Simulation summary

1. tantalum solute at the Σ7 CSL symmetric tilt boundary (321)[1̄11] in fcc copper, one solute atom per 0.96 nm²: RPBE (remark: the same calculation in r2SCAN missed its lab check) segregation energy from a substitutional site in bulk Cu (negative if bound) (most stable site) -0.59 eV
2. the aqueous equilibrium [WO2(C2HO4)(C2O4)(OH)]²⁻ + C2H2O4 ⇌ [WO(C2O4)3]²⁻ + 2 H2O, ligand, in any protonation state: oxalate: ωB97M-V/SMD//B3LYP-D4 with no outer waters (remark: not checked against measurements, and ωB97M-V/SMD's mean absolute error on binding constants is 9.3 log units) log10 of the equilibrium constant at 25 °C 1.6, standard Gibbs energy of reaction at 25 °C -8.9 kJ/mol
3. alpha-quartz SiO₂ in P3₂21, #154, zirconium–sulfur complex (Zr_{Si}–S_{O}), charge +3, spin 1/2, about C1 symmetry, nucleus: O with 1 Si at 1.66 Å and 1 Zr at 1.88 Å, 2.92 Å from the atom with the most spin: r2SCAN on HSE06 geometries quadrupole coupling eQVzz/h of ¹⁷O -2.56 MHz, net spin on the atom (in its Voronoi cell) 0.022 electrons
4. gaseous WCl5(SH), name: pentachloro(sulfanyl)tungsten: G0W0@ωB97X-D3(BJ)//ωB97X-D3(BJ) (remark: not checked against measurements) binding energy of occupied level 1 (counted from the highest, with levels of like energy grouped) 10.2 eV, binding energy of occupied level 2 (counted from the highest, with levels of like energy grouped) 11.1 eV, binding energy of occupied level 3 (counted from the highest, with levels of like energy grouped) 11.4 eV, binding energy of occupied level 4 (counted from the highest, with levels of like energy grouped) 11.8 eV, binding energy of occupied level 5 (counted from the highest, with levels of like energy grouped) 12.6 eV, binding energy of occupied level 6 (counted from the highest, with levels of like energy grouped) 13.4 eV